In5GaP5As [P3m1], carbon substituting for phosphorus (CP) (site 4 of 5), 1 in 20 / optPBE-vdW (remark: doubtful) / net spin magnetic moment per cell: 0.464 Bohr magnetons / maximum spin magnetic moment on a single atom: 0.035 Bohr magnetons
Ga5Al3As7Sb [Pm], neutral arsenic vacancy (VAs) (site 4 of 7), 32-atom cell / Hartree-Fock (remark: doubtful: the run may have ended in a false, metastable or unconverged electronic or spin state) / net spin magnetic moment per cell: 0.500 Bohr magnetons / maximum spin magnetic moment on a single atom: 0.090 Bohr magnetons
Sr4GeS5 [I4], indium substituting for strontium (InSr), 1 in 16 / r²SCAN+rVV10 / net spin magnetic moment per cell: 1 Bohr magnetons / maximum spin magnetic moment on a single atom: 0.290 Bohr magnetons
Gd2SnS5 [Pbam], hafnium substituting for gadolinium (HfGd), 1 in 8 / PBEsol (remark: doubtful) / net spin magnetic moment per cell: 48.73 Bohr magnetons / maximum spin magnetic moment on a single atom: 6.918 Bohr magnetons
KYIn2Br6 [R3], neutral yttrium antisite on the indium site (YIn) (site 1 of 2), 30-atom cell / PBEsol+SOC (remark: doubtful) / net spin magnetic moment per cell: 1.993 Bohr magnetons / maximum spin magnetic moment on a single atom: 0.490 Bohr magnetons / maximum on-site orbital magnetic moment (absolute value): 0.017 Bohr magnetons
CsKSeF6 [P312], neutral interstitial potassium (K_{i}), 27-atom cell / r2SCAN / net spin magnetic moment per cell: 1 Bohr magnetons / maximum spin magnetic moment on a single atom: 0.184 Bohr magnetons
dreyerite (bismuth vanadate), tungsten substituting for vanadium (W_{V}), 1 in 6 / r2SCAN / net spin magnetic moment per cell: 1 Bohr magnetons / maximum spin magnetic moment on a single atom: 0.322 Bohr magnetons
Y2H2BrI3 [P3m1], neutral iodine vacancy (VI) (site 1 of 3), 32-atom cell / LDA / net spin magnetic moment per cell: 1 Bohr magnetons / maximum spin magnetic moment on a single atom: 0.092 Bohr magnetons